First-principles data

Q: What does r2SCAN give for an O atom (bonded to 2 Ga and 1 Zn; 2.82 Å from the defect) at interstitial H (charge -1; as a hydroxyl; nearest metals Zn at 2.4 Å, Ga at 2.5 Å, Ga at 2.7 Å, Zn at 2.9 Å and Zn at 2.9 Å) in amorphous InGaZnO4 (a-InGaZnO4) (remark: such values missed their lab check; a learned potential made the glass; it may ionize in a larger cell; metals trap two of the electrons, and in HSE06 such forms are almost never as stable as charge +1)?
A: The C_Q (e²qQ/h) of ¹⁷O is 4.14 MHz and the asymmetry parameter η of the electric field gradient tensor is 0.71.